* MnW (space group Pm-3m): DFT-PBE (remark: doubtful: it includes the strain energy of another functional's geometry) mixing energy relative to W and Mn in the Im-3m structure 60.14 meV/atom